zinc monoxide (ZnO) by GGA-PBE -> a 3.280 Å, unit cell dimension c 5.292 Å [observed: a = 3.25, c = 5.19 Å (zincite)]
TiSnS2Se2 in C2/m by PBE+D3(BJ) -> a 13.07 Å, b lattice parameter 3.581 Å, unit cell dimension c 6.442 Å, density ρ 4.870 g/cm3, mean NN distance 2.529 Å, lattice parameter β (conventional cell) 118.5 degrees
rutile-type iridium(IV) oxide by GGA-PBEsol -> a 4.479 Å, unit cell dimension c 3.156 Å [observed: a = 4.499, c = 3.155 Å (rutile)]
chalcopyrite AISe, zinc at the silver position, doped with 25% zinc by r²SCAN -> a 6.088 Å, unit cell dimension c 12.10 Å, mean dopant-site bond length (CN = 4) 2.492 Å, atomic volume change ΔΩ/Ω0 -0.128 %
NaSr2LaTi4O12 in P-42m by GGA-PBE -> a 5.515 Å, unit cell dimension c 7.883 Å
LiAl in R-3m, Mg substituting for Li, under +2% of biaxial strain in the (111) plane, 6.25% Mg by GGA-PBEsol -> a 4.558 Å, unit cell dimension c 10.95 Å, mean dopant-site bond length (CN = 8) 2.824 Å, atomic volume change ΔΩ/Ω0 0.494 %
gray selenium (Se) by GGA-PBEsol -> a 4.034 Å, unit cell dimension c 5.129 Å [observed: a = 4.366, c = 4.959 Å (hexagonal (hP3))]
stannite copper zinc tin sulphide, bismuth at the tin position, 1 in every 4 substituted by GGA-PBEsol -> a 5.408 Å, unit cell dimension c 10.81 Å, mean dopant-site bond length (CN = 4) 2.623 Å, atomic volume change ΔΩ/Ω0 1.367 %
Hf2Si2SeS in P4mm by GGA-PBEsol -> a 3.519 Å, density ρ 8.558 g/cm3, mean NN distance 2.613 Å, average nearest-neighbor distance around Hf (CN = 9) 2.748 Å
proustite (silver orthothioarsenite), silicon at the arsenic position, 1 in every 4 substituted by GGA-PBEsol -> a 10.24 Å, unit cell dimension c 9.292 Å, mean dopant-site bond length (CN = 3) 2.213 Å, atomic volume change ΔΩ/Ω0 -1.841 %
In4Te2SeS in P3m1, phosphorus at the selenium position, 1 in every 4 substituted by PBE+D3(BJ) -> a 4.141 Å, unit cell dimension c 16.47 Å, mean dopant-site bond length (CN = 3) 2.547 Å, atomic volume change ΔΩ/Ω0 -1.587 %
MnFeNi6 in Fm-3m, zinc at the manganese position, 1 in every 4 substituted by GGA-PBEsol -> a 6.997 Å, mean dopant-site bond length (CN = 12) 2.485 Å, atomic volume change ΔΩ/Ω0 -0.001 %